Computed values

| compound | space group | experiment | method | energy of formation [eV/atom] |
|---|---|---|---|---|
| rhombohedral Ga₄HgAs₄Se | R3m | - | r2SCAN+rVV10 | -0.40 |
| CuMg4O5 | I4/m | - | r2SCAN+rVV10 | -2.54 |
| Al4BiSb3 | P-43m | - | r2SCAN+rVV10 | -0.17 |
| rhombohedral Ga₂BeO₄ | R-3 | - | r²SCAN | -2.33 |
| PdAu17In36 | P4/mmm | - | r²SCAN | -0.32 |
| cubic Li₃SbTe₃ | P2₁3 | - | r2SCAN+D4 | -0.70 |
| Cu24Ge7Se | Imm2 | - | r²SCAN | 0.03 |
| rhombohedral Mo₃Tl₂O₁₂ | R-3 | - | r2SCAN+U | -1.59 |
| tetragonal Al₄Fe₅O₂N₃ | P-4m2 | - | r²SCAN | -1.27 |
| hexagonal Hf₅Hg₄N₄ | P-6m2 | - | r²SCAN | -1.17 |
| tetragonal RhNiMg₂Sb₂ | P-4m2 | - | r²SCAN | -0.50 |
| monoclinic SiBAsO₆ | P2₁ | - | r2SCAN+rVV10 | -2.22 |
| orthorhombic V₂CuO₆ | Pbcn | - | r2SCAN+U+rVV10 | -1.97 |
| trigonal ScGeO₃ | P-31m | - | r²SCAN | -2.68 |
| orthorhombic In₄NiLa | Cmcm | - | r²SCAN | -0.49 |
| Th2S3-type Ti₂O₃ | - | Ti2O3 (II): formation enthalpy = -367 kcal/mol (298 K) | r2SCAN+U | -3.08 |
| hexagonal Cs₂B₃C₁₅ | P6₃/mmc | - | r²SCAN | -0.07 |
| trigonal In₃N₂ | P3m1 | - | r2SCAN+rVV10 | -0.07 |
| Er2ScAs3 | Immm | - | r2SCAN+rVV10 | -1.73 |
| AgSbS2 | Pnma | AgSbS2 (phase not stated): formation enthalpy = -103 kJ/mol, or -0.267 eV/atom (298 K, EMF) | r2SCAN+rVV10 | -0.16 |
| triclinic Zn₁₅InGe₁₅BiSb₃₂ | P1 | - | HSEsol | -0.02 |
| tetragonal ordered ReGa₀.₅Al₀.₅ | P4mm | - | r²SCAN | -0.22 |
| NaBH4 | P42/nmc | NaBH4 (Fm-3m): formation enthalpy = -188.6 kJ/mol (298 K) | r2SCAN+rVV10 | -0.39 |
| tetragonal Al₂LiNaTe₄ | I-4 | - | r2SCAN+rVV10 | -0.80 |